First-principles data

InAu (Pnma) (+3.6% uniaxial strain along [100], other dimensions held) was studied in HSE06 hybrid DFT (remark: doubtful), where its energy relative to the unstrained structure equals 7.192 meV atom⁻¹. PdHf2N (Cmcm) (+1% uniaxial strain along [100]) was studied in HSE06 hybrid DFT, where its N(E) within ~0.2 eV of EF equals 0.503 states/eV per atom, its energy relative to the unstrained structure equals 0.900 meV atom⁻¹ and its σ (uniaxial, tension positive) equals 2.378 GPa. tetra-auricupride (CuAu) was studied in GW (G₀W₀@PBE), where its calculated band gap equals 0.00 eV. Within HSE06 hybrid DFT, cubic PbTiO3 (Pm-3m) is found to have an onset of the high-absorption region (α ≥ 10/μm) of 3.822 eV, a reflectivity R(λ = 589 nm) of 21.52 %, a real part of the complex refractive index at 589 nm of 2.731, an optical constant k at λ = 589 nm of 0.000, a real part of the complex refractive index at 193 nm of 2.654 and an optical constant k at λ = 193 nm of 1.629. Experiment gives PbTiO3 (tetragonal, P4mm) a refractive index of 2.75 (at 589 nm). Within r2SCAN meta-GGA, CuSrH4 (I4/mcm) is found to have a N(E) within ~0.4 eV of EF of 0.321 states/eV per atom. Within DFT (PBEsol), SrCaMg2Zn2Ge4 (C222) (+2% uniaxial strain along [001]) is found to have a N(E) within ~0.2 eV of EF of 0.330 states/eV per atom, an energy relative to the unstrained structure of 1.331 meV atom⁻¹ and a σ (uniaxial, tension positive) of 1.181 GPa. Within MS0, Ni2WVHf2Si6 (Cm) (remark: doubtful: the average over energy may be far from the value at the Fermi level itself, and can even change the other way) is found to have a N(E) within ~0.4 eV of EF of 0.455 states/eV per atom. NiRh5 (Cmmm) (on the lattice of Rh5Pt) was studied in HSEsol, where its N(E) within ~0.2 eV of EF equals 0.699 states/eV per atom, its spin polarization near the Fermi level equals -8.49 % and its largest atomic spin magnetic moment equals 1.222 μ_B.